First-principles data

Formula & Symmetry & System & Theory & Remark & Result \\
\hline
InGaZnO4 & P2/m & Li on Zn's site, with its cations ordered, net spin 2 μB at charge +1 and 1 μB at charge 0 & DD-r²SCAN & - & configuration coordinate displacement ΔQ for the +1/0 transition 2.96 amu^½ Å; largest shift in atomic position between the relaxed +1 and 0 charge states 0.17 Å \\
diffusion of the Si vacancy along the (011) twin boundary in MnP-type NiSi & - & - & r²SCAN & not checked against measurements & ΔE$_{seg}$ (reference: same defect in bulk NiSi, negative = segregation favored) -0.26 eV \\
gaseous ScF3⁺ & - & doublet, cation of: scandium trifluoride & ωB97X-D3(BJ) & - & shortest centre–ligand Sc–F bond distance 1.757 Å; center-to-ligand d$_{max}$(Sc–F) 1.937 Å; minimum bond angle θ(F–Sc–F) 61 °; ∠(F–Sc–F)_max 119 ° \\
amorphous SiO2 with 4.1 OH per nm² & - & reaction O-[C4H12NSi]* + MoO2Cl2 → O-MoOCl2(O[C4H12NSi])* at a full inhibitor layer of bis(dimethylamino)dimethylsilane (bound by SiMe2(NMe2)2 + H* → SiC4H12N* + C2H7N; 2.1 per nm²), less one molecule per cell,, 1.45 nm² cell & r²SCAN+rVV10 & not checked against measurements; one patch of a glass that a learned potential made; the reference layer relaxed to a lower form; the slab has a lower form & ΔE, separated reactants → adsorbed products -0.38 eV \\
normal Hf-O bond near the interface of a-HfO$_2$ on a-In$_2$O$_3$ & - & 2.0 Å into the amorphous HfO2 from interface 1, total charge 0, reaction: Hf-O + H2 → Hf-H + H-O & RPBE + transition-state theory with a kT/h prefactor & one path at one site in one model; may include a change elsewhere in the stack; not checked against measurements & log10(k$_f$/s⁻¹) with zero-point energy correction at 125 °C 2.1; log10(k$_f$/s⁻¹) with zero-point energy correction at 400 °C 6.7; base-10 logarithm of the reverse rate constant (s⁻¹) including zero-point energy at 125 °C 7.8; base-10 logarithm of the reverse rate constant (s⁻¹) including zero-point energy at 400 °C 10.1 \\
MoCl$_5$* + Si* → MoCl$_4$* + SiCl* over Mo(110) at an Si precoverage of 10.7 per nm² & - & periodic surface cell of 1.12 square nanometres & rev-vdW-DF2 & this method missed its lab check on clean surfaces' barriers; an adsorbed state may be short-lived; it may split as it lands; the saddle has no imaginary mode on a rigid slab; the barrier may be too low, as DFT didn't follow the whole path; DFT didn't follow the whole path & reaction barrier referenced to the separately adsorbed reactants 0.38 eV \\
cubic scandium trialuminide & Pm-3m, cubic & Al vacancy & r²SCAN + transition-state theory with r²SCAN vibrations & this method missed its lab check on diffusion in compounds & log₁₀ of the defect's own diffusivity (cm²/s, not multiplied by defect concentration) at 300 °C -11.0 \\
amorphous HfO$_2$ with 6.7 OH per 100 Å² of surface & - & reaction O-H* + SiMe3(NEt2) → O-SiMe3* + HNEt2 (SiMe3(NEt2) = (diethylamino)trimethylsilane), at a gas pressure of 10 Pa, in a 1.19 nm² simulation cell & transition-state theory on rev-vdW-DF2//r²SCAN+rVV10 & this method missed its lab check on sticking probabilities; one patch of a glass that a learned potential made; the saddle covers only part of the step & log10 of the site-normalised net rate (s⁻¹) at 150 °C, parallel reactions not considered -4.3; log10 of the site-normalised net rate (s⁻¹) at 250 °C, parallel reactions not considered -4.3; log10 of the site-normalised net rate (s⁻¹) at 350 °C, parallel reactions not considered -4.2; log10 of the site-normalised net rate (s⁻¹) at 450 °C, parallel reactions not considered -4.2 \\
β-silicon nitride & - & C on the Si site complexed with a N vacancy, defect charge -2, C1 point symmetry & HSE06 at r²SCAN's lattice & further local modes may be missing & average distance between the defect C atom and 2 neighboring N atoms 1.461 Å \\
SiHCl on the Si-terminated (10-12) surface of NbSi$_2$ & - & - & rev-vdW-DF2 & this method missed its lab check & formation energy taking SiH$_4$(g), HCl(g) and H$_2$(g) as reference states -1.72 eV \\
selenium-doped InP (F-43m) with a dopant concentration of 7.3×10²⁰ atoms/cm³ (3.7% of the phosphorus replaced) & - & periodically repeated neutral impurity, at the pure host's r2SCAN+rVV10 lattice constants, SOC not included & HSE06 on r²SCAN geometries & this method missed its lab check; the sampled k-points may miss some valleys & increase in the optical gap ΔE$_g$,opt (undoped host, equal electron density in jellium) 1.085 eV; electron effective mass from the plasma frequency (undoped host in jellium, same n) 0.271 m0; unscreened ω$_p$ of the jellium-compensated pristine host at equal electron concentration 1.92 eV \\
TaN & P-6m2 & Ru on Ta's site & optB86b-vdW on r²SCAN geometries & not checked against measurements & defect formation energy of dissolved Ru, chemical potentials fixed by bulk Ru and bulk Ta 3.81 eV \\